DFT results

When PbSi4C5 in I-4 is calculated with PBE, the average volume per atom is 11.7 Å^3/atom.

When a 2D sheet of TiSSe is calculated with LDA+SOC, the work function Φ is 5.73 eV.